DFT results

monoclinic WTl2NaF6 [C2/m, #12] by r2SCAN+U => hole mass 12° off the a-axis 12 m0, hole effective mass along the b axis 12 m0, effective mass of holes at 12° to the ab-plane normal 12 m0
orthorhombic AuPtRhSc [Pmmm, #47] by r²SCAN => closest Pt–Au contact distance 2.80 angstrom, closest Sc–Rh contact distance 2.80 angstrom
orthorhombic Zn2Sc [Imma, #74] by r²SCAN => C44 55.8 GPa, C55 71.2 GPa, C66 53.1 GPa
tetragonal Li2GeMoN4 [I-4, #82] by HSE06 => calculated VBM–CBM gap 2.77 eV
tetragonal AlMoNb2 [P4/mmm, #123] by r²SCAN (remark: metallic, and in good metals electrons carry most of the heat) => Wiedemann–Franz electronic thermal conductivity at 300 K 20 W/mK, bulk-to-shear modulus ratio 2.46, v_l 6.07 km/s, shear sound velocity 3.12 km/s, mean acoustic wave velocity 3.49 km/s, Debye temperature (Θ_D) 405 K, minimum lattice thermal conductivity 1.0 W/mK
tetragonal SnAlZr4 [I422, #97] by r²SCAN => reflectivity at 450 nm 51 %, reflectivity at 550 nm 50 %, reflectivity at 633 nm 50 %, reflectivity at 650 nm 50 %
orthorhombic AlPtEr [Pnma, #62] by r²SCAN => volume-specific absorption cross-section σ_abs/V of a small sphere in H₂O (400–700 nm) 19 μm²/μm³, volume-specific absorption cross-section σ_abs/V of a small sphere in H₂O (700–1350 nm) 5.1 μm²/μm³
tetragonal KCs2HTe [P4/mmm, #123] by r2SCAN+rVV10 => electron effective mass in the ab plane 0.45 m0, electron effective mass m_e* along the c direction 0.49 m0
monoclinic TaS3 [C2/m, #12] by r2SCAN+rVV10 => density of states at the Fermi energy 0.10 per eV per atom
tetragonal Au2YSr2 [P4/mbm, #127] by r²SCAN => hyperbolic bandwidth 0.00 eV, ⟨ε_2^inter⟩ (800–2500 nm) 37
triclinic AmCl5 [P-1, #2] by HSE06 => calculated VBM–CBM gap 2.47 eV
rhombohedral YI2 [R3m, #160] by r2SCAN+rVV10 shifted to the HSE06 gap => static refractive index n(0) 2.74, high-frequency dielectric constant ε_∞ 7.48, refractive index at 589 nm 2.92, optical birefringence (λ → ∞) 0.617, double refraction for 589 nm light 1.271, threshold energy for direct absorption of 1 per micrometer 0.95 eV
hexagonal Sn2Pd4LaBa [P-6m2, #187] by r²SCAN => density of states at the Fermi level with spin-orbit coupling 0.62 per eV per atom
triclinic C36H30N4 [P-1, #2] by HSE06 => calculated minimum direct band gap 1.06 eV, calculated band-gap energy (incl. SOC) 1.03 eV
FeAt3O9 [P63] by r²SCAN => calculated minimum direct band gap 1.82 eV, calculated band-gap energy (incl. SOC) 1.35 eV
tetragonal Mo4W5V [P4/mmm, #123] by r²SCAN => V 3d electron count per atom (filled states) 3.9, V 3d-band center vs. E_F (occupied states) -1.90 eV, W 5d electron count per atom (filled states) 4.9, W 5d-band center vs. E_F (occupied states) -2.93 eV, Mo 4d electron count per atom (filled states) 5.2, Mo 4d-band center vs. E_F (occupied states) -3.04 eV